Simulation summary

zinc(II) oxide, Zn-site Cd, neutral by PBEsol => on-site force constant of Cd (softest direction) 10.4 eV/Å², on-site force constant of Cd (intermediate direction) 11.1 eV/Å², on-site force constant of Cd (stiffest direction) 11.1 eV/Å²